We ran r2SCAN ΔSCF on r2SCAN+rVV10 geometries on a Zr atom (bonded to 4 O, and to O of the surface) of intact adsorbed Zr(OEt)4 on OH-terminated α-cristobalite SiO2(101) bearing 4.9 single Si–OH groups per square nanometer (adsorption density 0.61 nm⁻²) (remark: its lab check passed, but had no case like this; its calibration, in a metal, may not carry over; less sure for a transition metal in a compound) and found that its core-level Zr 3d5/2 binding energy (from the vacuum level of the adsorbate-free surface, calibrated to one measured line) is 186.98 eV.

We ran r2SCAN on HSE06 geometries on a vacant O site adjacent to Hf-site Si in ferroelectric orthorhombic HfO2 (charge -3, spin 1/2, on the O site with 3 Hf at a mean 2.10 Å, about C1 symmetry, nucleus: O with 3 Hf at 2.04 to 2.10 Å, 2.89 Å from the atom with the most spin) (remark: the electron may be partly the host's own) and found that its quadrupole coupling eQVzz/h of ¹⁷O is 1.79 MHz and its net spin on the atom (in its Voronoi cell) is 0.037 electrons.